First-principles data

r²SCAN run on Y on Hf's site in a stack of amorphous HfO2 between TiN(001) electrodes, 2.4 Å from the electrode's outer plane at interface 1, at a site bonded to 1 N + 5 O, 8.6×10¹³ per cm² (remark: one site in one model; another form of the defect shifts it differently; only its sign was checked against measurements) finished: ΔΦe, positive for increasing effective work function = 0.32 eV
LAK run on H_O in the TiN(001)/a-ZrO₂/TiN(001) stack with 5.2 excess O per nm², 1.9 Å from the electrode's outer plane at interface 1, at a site bonded to 1 Ti + 2 Zr, 8.6×10¹³ per cm² (remark: one site in one model; includes a wider rearrangement of the stack; only its sign was checked against measurements) finished: ΔΦe, positive for increasing effective work function = -0.15 eV